Simulation summary

rutile TiO₂, Au atom occupying a Ti lattice site, charge state -3
functional: r²SCAN
remark: such values missed their lab check, which had only other elements
initial-state Ti 2p core-level shift ΔEB with respect to the perfect crystal for the atom at 2.9 Å from the defect centre: -0.36 eV
initial-state Ti 2p core-level shift ΔEB with respect to the perfect crystal for the atom at 3.0 Å from the defect centre: -0.35 eV
Ti 2p core-electron binding energy shift ΔCEBE referenced to defect-free bulk (initial-state model, mean of 4 atoms at a distance of 3.6 Å from the defect centre): -0.42 eV